Relaxed structures from a DFT study of cyclo[CH(CH3)CH2CH2CH2CH2] adsorbed on Si-terminated HfSi(210) (axes b < c < a)

They can include metastable forms and reference structures, such as a clean host or a free molecule. Learned potentials proposed many of the starting structures, and made any amorphous part.

A slab (C6H12Hf24Si24), relaxed in rev-vdW-DF2 with the first 20 atoms held:
66
Lattice="11.48 0 0 -4.7718 9.3161 0 0 0 25" pbc="T T F"
Si 0.788 1.233 6
Si 4.815 4.577 6
Si -1.598 5.891 6
Si 2.429 9.235 6
Hf 9.566 1.217 6.156
Hf 3.223 2.393 6.156
Hf 7.18 5.875 6.156
Hf 0.837 7.051 6.156
Hf 6.514 2.595 6.669
Hf 0.172 3.771 6.669
Hf 4.129 7.253 6.669
Hf -2.214 8.428 6.669
Si 4.923 0.411 6.825
Si 8.95 3.754 6.825
Si 2.537 5.069 6.825
Si 6.564 8.412 6.825
Si 2.329 3.303 8.543
Si 7.395 4.618 8.543
Si -0.057 7.961 8.543
Si 5.009 9.276 8.543
Hf 0.737 1.109 8.76
Hf 4.685 4.618 8.753
Hf -1.649 5.768 8.761
Hf 2.3 9.271 8.759
Hf 4.028 1.339 9.237
Hf 9.176 2.485 9.249
Hf 1.645 5.999 9.244
Hf 6.79 7.144 9.248
Si 0.077 3.76 9.348
Si -2.308 8.417 9.349
Si 6.451 2.53 9.362
Si 4.064 7.187 9.373
Hf 2.231 3.333 11.175
Hf 7.364 4.533 11.193
Hf -0.149 7.995 11.181
Hf 4.976 9.192 11.189
Si 4.941 3.321 11.315
Si -0.151 2.076 11.355
Si -2.537 6.737 11.357
Si 2.561 7.979 11.371
Hf 1.589 0.09 11.623
Hf 6.737 1.246 11.641
Hf -0.798 4.745 11.625
Hf 4.358 5.895 11.677
Si 6.657 7.223 12.043
Si 3.984 1.195 12.05
Si 9.041 2.546 12.052
Si 1.591 5.848 12.056
H 4.323 4.75 13.717
H 6.916 4.488 13.876
H 6.491 1.917 14.117
H 4.8 6.3 14.576
C 4.468 5.255 14.706
H 4.366 2.65 14.773
H 8.514 2.964 14.987
C 6.924 4.496 14.989
C 6.465 2.169 15.208
H 3.471 5.263 15.169
H 7.448 5.415 15.293
C 5.141 2.9 15.517
C 7.562 3.201 15.486
C 5.474 4.423 15.499
H 6.587 1.22 15.748
H 4.747 2.596 16.498
H 5.469 4.799 16.538
H 7.755 3.263 16.572

A slab (C6H12Hf24Si24), relaxed in rev-vdW-DF2 with the first 20 atoms held:
66
Lattice="11.48 0 0 -4.7718 9.3161 0 0 0 25" pbc="T T F"
Si 0.788 1.233 6
Si 4.815 4.577 6
Si -1.598 5.891 6
Si 2.429 9.235 6
Hf 9.566 1.217 6.156
Hf 3.223 2.393 6.156
Hf 7.18 5.875 6.156
Hf 0.837 7.051 6.156
Hf 6.514 2.595 6.669
Hf 0.172 3.771 6.669
Hf 4.129 7.253 6.669
Hf -2.214 8.428 6.669
Si 4.923 0.411 6.825
Si 8.95 3.754 6.825
Si 2.537 5.069 6.825
Si 6.564 8.412 6.825
Si 2.329 3.303 8.543
Si 7.395 4.618 8.543
Si -0.057 7.961 8.543
Si 5.009 9.276 8.543
Hf 4.686 4.617 8.748
Hf 0.738 1.11 8.763
Hf -1.648 5.767 8.76
Hf 2.3 9.271 8.76
Hf 4.028 1.34 9.24
Hf 1.647 5.998 9.241
Hf 6.788 7.142 9.248
Hf 9.177 2.486 9.254
Si 0.077 3.759 9.349
Si 6.452 2.53 9.355
Si 4.065 7.186 9.378
Si -2.309 8.417 9.35
Hf 2.232 3.334 11.177
Hf 7.371 4.532 11.184
Hf -0.148 7.996 11.181
Hf 4.979 9.192 11.191
Si 4.943 3.323 11.311
Si -0.152 2.076 11.363
Si -2.533 6.738 11.352
Si 2.563 7.979 11.364
Hf 1.593 0.091 11.626
Hf 6.74 1.246 11.625
Hf -0.8 4.744 11.624
Hf 4.359 5.896 11.703
Si 1.584 5.851 12.045
Si 6.665 7.219 12.044
Si 3.992 1.198 12.061
Si 9.034 2.548 12.072
H 4.641 4.768 13.629
H 4.186 6.499 14.071
C 4.432 5.488 14.464
H 5.162 2.815 14.802
H 2.85 4.019 14.816
H 6.615 5.432 14.787
C 3.287 4.894 15.324
H 6.832 2.948 15.396
C 5.681 5.519 15.364
H 2.467 5.613 15.46
C 5.774 3.001 15.701
H 5.719 6.474 15.913
C 5.451 4.354 16.341
H 5.58 2.176 16.403
C 3.952 4.501 16.664
H 3.519 3.586 17.095
H 6.065 4.477 17.248
H 3.815 5.308 17.401

A slab (C6H12Hf24Si24), relaxed in rev-vdW-DF2 with the first 20 atoms held:
66
Lattice="11.48 0 0 -4.7718 9.3161 0 0 0 25" pbc="T T F"
Si 0.788 1.233 6
Si 4.815 4.577 6
Si -1.598 5.891 6
Si 2.429 9.235 6
Hf 9.566 1.217 6.156
Hf 3.223 2.393 6.156
Hf 7.18 5.875 6.156
Hf 0.837 7.051 6.156
Hf 6.514 2.595 6.669
Hf 0.172 3.771 6.669
Hf 4.129 7.253 6.669
Hf -2.214 8.428 6.669
Si 4.923 0.411 6.825
Si 8.95 3.754 6.825
Si 2.537 5.069 6.825
Si 6.564 8.412 6.825
Si 2.329 3.303 8.543
Si 7.395 4.618 8.543
Si -0.057 7.961 8.543
Si 5.009 9.276 8.543
Hf 0.738 1.108 8.761
Hf 4.685 4.616 8.751
Hf -1.649 5.766 8.764
Hf 2.299 9.272 8.756
Hf 4.029 1.339 9.239
Hf 9.177 2.484 9.248
Hf 1.643 5.996 9.245
Hf 6.791 7.144 9.248
Si 6.451 2.53 9.359
Si 0.078 3.757 9.352
Si 4.063 7.188 9.361
Si -2.307 8.416 9.351
Hf 2.234 3.331 11.181
Hf 7.364 4.53 11.198
Hf -0.15 7.99 11.183
Hf 4.976 9.189 11.187
Si 4.942 3.321 11.335
Si -0.152 2.073 11.357
Si -2.538 6.733 11.362
Si 2.558 7.976 11.363
Hf 1.589 0.087 11.626
Hf 6.736 1.242 11.628
Hf -0.798 4.742 11.63
Hf 4.353 5.897 11.642
Si 6.65 7.216 12.045
Si 3.988 1.189 12.055
Si 9.036 2.537 12.051
Si 1.598 5.843 12.063
H 7.172 4.492 13.822
H 4.723 5.298 13.881
H 6.302 2.383 14.336
H 4.041 3.11 14.561
C 7.063 4.358 14.928
C 4.795 5.136 14.988
H 6.535 6.499 15.018
H 9.012 3.414 15.127
C 6.178 3.114 15.161
C 4.717 3.624 15.261
H -2.441 5.185 15.306
C 6.205 5.529 15.422
H 3.985 5.72 15.444
C 8.457 4.276 15.527
H 6.483 2.594 16.083
H 4.319 3.455 16.274
H 6.251 5.587 16.525
H 8.401 4.167 16.623

A slab (C6H12Hf24Si24), relaxed in rev-vdW-DF2 with the first 20 atoms held:
66
Lattice="11.48 0 0 -4.7718 9.3161 0 0 0 25" pbc="T T F"
Si 0.788 1.233 6
Si 4.815 4.577 6
Si -1.598 5.891 6
Si 2.429 9.235 6
Hf 9.566 1.217 6.156
Hf 3.223 2.393 6.156
Hf 7.18 5.875 6.156
Hf 0.837 7.051 6.156
Hf 6.514 2.595 6.669
Hf 0.172 3.771 6.669
Hf 4.129 7.253 6.669
Hf -2.214 8.428 6.669
Si 4.923 0.411 6.825
Si 8.95 3.754 6.825
Si 2.537 5.069 6.825
Si 6.564 8.412 6.825
Si 2.329 3.303 8.543
Si 7.395 4.618 8.543
Si -0.057 7.961 8.543
Si 5.009 9.276 8.543
Hf 2.3 9.274 8.749
Hf 0.738 1.109 8.76
Hf 4.686 4.613 8.76
Hf -1.648 5.768 8.762
Hf 4.032 1.339 9.239
Hf 9.174 2.483 9.246
Hf 1.643 6 9.242
Si 0.077 3.76 9.349
Hf 6.791 7.143 9.253
Si -2.309 8.416 9.349
Si 6.45 2.528 9.38
Si 4.065 7.189 9.356
Hf 2.237 3.338 11.18
Hf 7.364 4.536 11.187
Hf -0.154 7.993 11.178
Hf 4.98 9.191 11.19
Si 2.556 7.984 11.33
Si -0.147 2.079 11.35
Si 4.946 3.322 11.361
Si -2.538 6.734 11.361
Hf 1.584 0.085 11.624
Hf -0.792 4.751 11.625
Hf 4.354 5.902 11.621
Hf 6.74 1.241 11.705
Si 3.965 1.191 12.038
Si 9.054 2.563 12.035
Si 1.608 5.856 12.064
Si 6.648 7.202 12.069
H 6.799 2.074 13.85
H 6.641 0.232 13.858
H 4.494 9.096 14.134
C 6.743 1.151 14.485
H 4.714 1.864 14.99
H 8.653 1.965 15.115
C 4.086 9.147 15.159
H 3.478 8.24 15.316
C 8.027 1.09 15.367
C 5.544 1.301 15.44
H 5.156 0.304 15.71
H 4.939 9.113 15.854
H 6.332 3.045 16.466
C 6.163 1.974 16.671
C 7.502 1.246 16.813
H 7.33 0.245 17.249
H 8.223 1.765 17.462
H 5.528 1.902 17.566

A slab (C6H12Hf24Si24), relaxed in rev-vdW-DF2 with the first 20 atoms held:
66
Lattice="11.48 0 0 -4.7718 9.3161 0 0 0 25" pbc="T T F"
Si 0.788 1.233 6
Si 4.815 4.577 6
Si -1.598 5.891 6
Si 2.429 9.235 6
Hf 9.566 1.217 6.156
Hf 3.223 2.393 6.156
Hf 7.18 5.875 6.156
Hf 0.837 7.051 6.156
Hf 6.514 2.595 6.669
Hf 0.172 3.771 6.669
Hf 4.129 7.253 6.669
Hf -2.214 8.428 6.669
Si 4.923 0.411 6.825
Si 8.95 3.754 6.825
Si 2.537 5.069 6.825
Si 6.564 8.412 6.825
Si 2.329 3.303 8.543
Si 7.395 4.618 8.543
Si -0.057 7.961 8.543
Si 5.009 9.276 8.543
Hf 0.738 1.109 8.761
Hf 4.685 4.614 8.758
Hf -1.649 5.766 8.76
Hf 2.299 9.275 8.754
Hf 4.03 1.341 9.245
Hf 9.176 2.486 9.25
Hf 1.643 5.997 9.236
Hf 6.79 7.142 9.249
Si 0.078 3.758 9.349
Si -2.309 8.417 9.35
Si 6.449 2.531 9.366
Si 4.064 7.188 9.364
Hf 2.236 3.335 11.182
Hf 7.362 4.532 11.191
Hf -0.153 7.991 11.178
Hf 4.98 9.19 11.189
Si 2.556 7.982 11.333
Si -0.151 2.076 11.356
Si 4.943 3.325 11.371
Si -2.537 6.734 11.353
Hf 1.589 0.087 11.627
Hf -0.8 4.745 11.623
Hf 4.353 5.908 11.647
Hf 6.74 1.24 11.652
Si 1.59 5.849 12.039
Si 3.983 1.189 12.063
Si 9.039 2.554 12.052
Si 6.659 7.208 12.054
H 7.22 0.495 13.821
H 4.019 6.668 13.983
H 4.839 8.987 14.275
H 1.796 7.697 14.553
C 7.097 0.478 14.937
H 8.8 1.878 15.038
C 4.092 6.552 15.09
H 6.218 1.088 15.188
H 5.133 6.291 15.33
C 4.554 9.068 15.345
H 3.437 5.715 15.374
C 2.216 8.316 15.361
C 8.42 0.969 15.529
C 3.665 7.869 15.73
H 5.49 9.111 15.922
H 1.542 8.211 16.225
H 8.288 1.193 16.602
H 3.723 7.742 16.826
